Within rev-vdW-DF2//r²SCAN+rVV10, the removal of one surface atom as GeO(g) on Ge(110) with 1 ML on-top H (one per top Ge) and 17.7 O/nm² adsorbed (A = 1.36 nm² per surface cell) (remark: not checked against measurements; a rebuilt layer, which a real surface needn't reach; an upper bound) is found to have an E_removal (easiest site found, any ligands from the surface) of 3.06 eV.